Calculated properties

| formula | space group | case | functional | remark | result |
|---|---|---|---|---|---|
| amorphous Al2O3 surface with an OH density of 7.2 nm⁻² | - | reaction O-H* + SnCl4 → O-SnCl3* + HCl, 1.11 nm² cell | ωB97M-V//r2SCAN+rVV10 | r2SCAN+rVV10 missed its lab check on barriers; one patch of a glass that a learned potential made; other bonds change too; the products lie above the transition state; the slab has a lower form | E_TS − E_IS, with the adsorbed state as initial state (IS) 0.68 eV; apparent barrier (transition state vs. separated reactants) -0.96 eV |
| amorphous In-Ga-Zn oxide (In:Ga:Zn = 1:1:2) | - | O atom (bonded to 3 In and 1 Zn; 2.79 Å from the defect) at an O vacancy holding two H (charge +2; as one H on metal and a hydroxyl; the missing O was bonded to 3 In and 1 Zn; nearest metals Zn at 1.9 Å, In at 2.0 Å, In at 2.3 Å, In at 2.9 Å and Zn at 3.7 Å) | HSE06 on r2SCAN geometries | such values missed their lab check; a learned potential made the glass | electric quadrupole coupling constant C_Q of the O-17 nucleus 3.30 MHz |
| dimerized Si(100)-(2×1) surface saturated with one H atom per dimer atom | - | reaction SiHCl3 → SiHCl2* + Cl* (opening one of the surface's Si-Si bonds), 1.18 nm² cell, gas at 10 Pa | transition-state theory on rev-vdW-DF2//r2SCAN+rVV10 | this method missed its lab check on sticking probabilities; a lower path may exist; with estimated vibrations | common logarithm of the net per-site reaction rate in s⁻¹ at 150 °C, competition from other reactions ignored -23.9; common logarithm of the net per-site reaction rate in s⁻¹ at 250 °C, competition from other reactions ignored -19.2; common logarithm of the net per-site reaction rate in s⁻¹ at 350 °C, competition from other reactions ignored -16.0; common logarithm of the net per-site reaction rate in s⁻¹ at 450 °C, competition from other reactions ignored -13.7 |
| oxygen interstitial in a-InGaZnO4 | - | at a site where it rests at charge 0 as a peroxide ion, with O bonded to Ga at 1.94 Å, In at 2.21 Å, and O bonded to In at 2.10 Å, Zn at 2.17 Å | HISS | a learned potential made the glass; not checked against measurements, and a related check on crystals missed; a single hole may be bound too weakly; one site in one model | effective correlation energy U -1.11 eV |
| atomic I adlayer on W(110) | - | 1.14 nm² cell | rev-vdW-DF2 | - | mean energy of formation per adsorbate from I2(g) at 0.9 per nm² -2.52 eV; mean energy of formation per adsorbate from I2(g) at 1.8 per nm² -2.53 eV; mean energy of formation per adsorbate from I2(g) at 2.6 per nm² -2.52 eV; mean energy of formation per adsorbate from I2(g) at 3.5 per nm² -2.55 eV; mean energy of formation per adsorbate from I2(g) at 4.4 per nm² -2.47 eV; mean energy of formation per adsorbate from I2(g) at 5.3 per nm² -2.40 eV |
| fluorinated (0001) surface of wurtzite ZnO (initial bridging F coverage 5.6 nm⁻²) at an adsorbed HF coverage of 1.8 nm⁻² | - | 1.08 nm² cell | r2SCAN+rVV10 | a rebuilt layer, which a real surface needn't reach; from a provisional projection; the polar slab has an unscreened field | ICOHP(H-O), mean for added H bonded to 1 O -9.33 eV; average H–O ICOBI of added H atoms coordinated to 1 O 0.80 |
| Cu (111), bare | - | reaction Hf(OtBu)4 → C16H35HfO4* + H* (by C-H scission; Hf(OtBu)4 = tetrakis(tert-butoxo)hafnium) at a full inhibitor layer of ethanol (bound by EtOH → C2H5O* + ½ H2; 4.7 per nm²), less one molecule per cell,, 1.48 nm² cell, gas at 10 Pa | transition-state theory on optB88-vdW//r2SCAN+rVV10 | not checked against measurements; the inhibitors move aside, over an unknown barrier; with estimated vibrations | log10 of the rate constant from the adsorbed state in s⁻¹ at 250 °C -3.7 |
| reaction dmpd* + O* → CH3C(CH2)CC(CH2)CH3* + OH* on Ru(10-11) | - | dmpd: 2,4-dimethylpentadienyl | optB88-vdW//rev-vdW-DF2 | the same calculation in rev-vdW-DF2 missed its lab check | activation barrier from reactants adsorbed at infinite separation 1.41 eV |
| gas-phase reaction BeF2 → BeF + F | - | - | a collision-limit estimate on ωB97M(2)//PBE0-D3(BJ) | not checked against measurements | log10 of an upper bound on the high-pressure rate constant in s⁻¹ at 200 °C -57.8; log10 of an upper bound on the high-pressure rate constant in s⁻¹ at 300 °C -44.7; log10 of an upper bound on the high-pressure rate constant in s⁻¹ at 400 °C -35.5 |
| silicon–oxygen bond rupture in a cluster model of P2O5–SiO2 glass, SiF3-OPO(OH)2, on reaction with the OH⁻ anion in aqueous media | - | 3 further explicit waters, etchant at 1 mol/L, associative path | LC-ωPBE-D3(BJ)/SMD//B3LYP-D4 | this method missed its lab check | ΔG‡(25 °C, largest rise from reactants or any earlier minimum) 32.7 kJ mol⁻¹; log10 of the reaction rate per bond in 1/s from the Eyring equation at 25 °C with 1 M etchant 7.1 |
| pristine (100) surface of TiN | - | reaction [C4H7O]* + Ru(dmbd)(CO)3 → [C4H7O]Ru(dmbd)(CO)2* + CO (Ru(dmbd)(CO)3 = tricarbonyl(2,3-dimethylbutadiene)ruthenium) at a full inhibitor layer of butanal (bound by butanal → C4H7O* + ½ H2; 5.6 per nm²), less one molecule per cell,, 1.78 nm² cell, gas at 10 Pa | transition-state theory on r2SCAN+rVV10 | not checked against measurements; from a constrained structure, not a true saddle; its electronic state is in doubt; the final products' energy is unknown; with estimated vibrations | common logarithm of the net per-site reaction rate in s⁻¹ at 150 °C, competition from other reactions ignored -40.9; common logarithm of the net per-site reaction rate in s⁻¹ at 250 °C, competition from other reactions ignored -33.8; common logarithm of the net per-site reaction rate in s⁻¹ at 350 °C, competition from other reactions ignored -28.9 |
| amorphous In-Ga oxide (In:Ga = 1:1) | - | O atom (bonded to 2 In and 1 Ga; 2.93 Å from the defect) at an O vacancy (charge 0; the missing O was bonded to 3 In and 1 Ga; nearest metals Ga at 1.7 Å, In at 2.0 Å, In at 2.5 Å, In at 2.7 Å and In at 3.2 Å) | HSE06 on r2SCAN geometries | such values missed their lab check; a learned potential made the glass; it may ionize in a larger cell | electric quadrupole coupling constant C_Q of the O-17 nucleus 5.59 MHz |
| amorphous multicomponent oxide with In, Ga and Zn cations in a mole ratio of 2:1:2 | - | In atom (bonded to 5 O at 2.05 to 2.26 Å), defect-free, quenched sample 1 | LAK on r2SCAN geometries | such values missed their lab check, which had only other elements; a learned potential made the glass | C_Q (e²qQ/h) of ¹¹⁵In -256 MHz |
| cubic Y2O3 | - | Hf_Y, in its lowest form at each charge | DFT-r2SCAN | not checked against measurements | trace of the relaxation volume tensor for q = +1, E_F at the VBM -8.1 Å³; V_rel (q = +1, E_F = CBM) -3.8 Å³; minimum dE_f/dε over defect orientations for biaxial tensile strain in the (001) plane, q = +1, E_F at the VBM 70 meV/%; max. slope of formation energy vs. (001) biaxial tensile strain across orientational variants of the defect, q = +1, E_F = VBM 79 meV/%; minimum ∂E_form/∂ε over orientations, uniaxial tension along [110] with lateral relaxation, charge state +1, Fermi level at E_v 13 meV/%; max ∂E_form/∂ε for [110] uniaxial stress, tension positive, maximum taken over orientations, charge state q = +1, ε_F = VBM 43 meV/% |
| dimerized Ge(100)-(2×1) surface saturated with one H atom per dimer atom | - | (dimethylamino)trimethylsilane adsorbed, 1.28 nm² cell | transition-state theory on optB88-vdW//r2SCAN+rVV10 | not checked against measurements | log10 of the rate coefficient for molecular desorption in s⁻¹ at 150 °C 10.8; log10 of the rate coefficient for molecular desorption in s⁻¹ at 250 °C 12.0; log10 of the rate coefficient for molecular desorption in s⁻¹ at 350 °C 12.8 |
| hexagonal AlN | No. 186 | a-type threading dislocation, Burgers vector 1/3⟨11-20⟩, line along [0001], glide plane (1-100), core structure: 5/7 ring, dipole array with cores 18 Å apart | HSE06 on r2SCAN geometries | this method missed its lab check | HOMO position above bulk E_v, bulk bandgap 5.59 eV 2.86 eV; energy of the lowest empty state with respect to the top of the bulk valence band, at a bulk energy gap of 5.59 eV 5.31 eV |
| the reaction SiH2Cl2* → SiHCl2* + H* on Si-terminated TaSi2(10-12) | - | - | rev-vdW-DF2 | this method missed its lab check | forward barrier E_a,fwd, referenced to the adsorbed reactant 0.04 eV; E_TS − E(gas-phase reactant) -0.84 eV |
| β-Si3N4(0001) with 6.0 NH2 and 6.0 NH per nm² | - | Cl atom (bonded to Nb; accepting 2 H bonds from N; one of 5 alike) of intact adsorbed NbCl5, coverage 0.67 per nm² | PBEsol ΔSCF on r2SCAN+rVV10 geometries | not checked against measurements; less sure, as electrons probably drifted into a level that the hole pulls down | Cl 2p3/2 XPS chemical shift with respect to the Cl atom of gas-phase NbCl5 that is bound to Nb and lies 2.32 Å from its non-hydrogen neighbour -2.46 eV |
| SnS-structured monolayer SnSe | - | at -2% strain along the zigzag axis with the other axis held, relaxed from a polar start | DFT (LDA) | not checked against measurements; it has no polar well | a_armchair 4.197 angstrom; lattice period along the zigzag axis 4.114 angstrom; thickness measured from the bottom atomic plane to the top atomic plane 2.73 angstrom; cation off-centering along the armchair direction -0.002 angstrom; 2D stress σ along the armchair direction (σ > 0 for tension) -0.73 N/m; stress along the zig-zag direction (2D, positive for tension) -1.18 N/m |
| unimolecular decomposition of CoH(CO)3(g) to Co(CO)3(g) and H(g) | - | - | r2SCAN-D4//ωB97X-D3(BJ) | not checked against measurements; the double hybrid and the other functionals disagree | energy required to break the bond at T = 0 K 2.37 eV |
| bare (110)-oriented molybdenum surface | - | C atom (in C8H10O2Ru; bonded to 2 H, C and Ru; one of 2 alike) of the adsorbed product of the step Ru(dmbd)(CO)3 → Ru(dmbd)(CO)2* + CO* (dmbd = 2,3-dimethylbutadiene), coverage 0.89 per nm² | PBEsol ΔSCF on r2SCAN+rVV10 geometries | not checked against measurements; the product may have lower forms | core-level C 1s binding-energy shift (relative to C bonded to 2 H, C and Ru in gaseous Ru(dmbd)(CO)3, after adding the adsorbate-free surface's work function) -1.49 eV |
| CH2NC* → CHNC* + H* on Ir(111) | - | - | optB88-vdW//rev-vdW-DF2 | the same calculation in rev-vdW-DF2 missed its lab check | forward barrier E_a,fwd, referenced to the adsorbed reactant 1.07 eV |
| the gas-phase ion-pair formation e⁻ + Hf(NCO)3 → Hf(NCO)2⁺ + NCO⁻ + e⁻ | - | - | ωB97M-V//ωB97X-D3(BJ) | not checked against measurements | thermodynamic threshold energy at 0 K 8.91 eV |
| α-PdCl2(110) slab | - | reaction Pd(CO)* + 2 Cl* → Pd vacancy + PdCl2(CO)(g) at a top Pd atom (originally bonded to 4 Cl), 1.55 nm² cell | rev-vdW-DF2//r2SCAN+rVV10 | not checked against measurements | etch product desorption energy 3.10 eV |